compound	symmetry	system	theory	result
diamond (carbon)	-	Cl substitutional (Cl_C), charge +2, spin 1/2, about C3v symmetry, nucleus: C with 4 C at 1.52 to 1.55 Å, 2.28 Å from the atom with the most spin, mean of 3 alike	DFT-HSE06	isotropic ¹³C hyperfine coupling a 29.4 MHz; axial ¹³C hyperfine coupling b (A∥ = a + 2b) 3.18 MHz; net spin on the atom (in its Voronoi cell) 0.027 electrons; net s spin on the atom (in its PAW sphere) 0.004 electrons; net p spin on the atom (in its PAW sphere) 0.013 electrons
4H-carborundum	P63mc, No. 186	pair made of a C self-interstitial and O in an interstitial position (C_i–O_i), 4H polytype, charge -1, spin 1/2, about Cs symmetry, nucleus: C with 1 C at 1.41 Å, 1 O at 1.42 Å and 2 Si at 1.83 to 1.84 Å, part of the defect, 1.41 Å from the atom with the most spin	DFT-HSE06	isotropic ¹³C hyperfine coupling a -9.52 MHz; axial ¹³C hyperfine coupling b (A∥ = a + 2b) 9.68 MHz; net spin on the atom (in its Voronoi cell) 0.073 electrons; net p spin on the atom (in its PAW sphere) 0.037 electrons